First-principles data

Crystal; Space group; Method; Result
Pt9Al; P-62m; DFT-r2SCAN; average volume per atom 15.1 Å³/atom
ordered Mg0.8Cd0.2Te; P3m1; G₀W₀@r²SCAN (with r²SCAN's spin-orbit coupling added); "smallest direct bandgap in single-shot GW (G₀W₀) with spin–orbit effects 2.74 eV; calculated direct QP gap minus fundamental QP gap (G_0W_0, SOC included) 0.00 eV"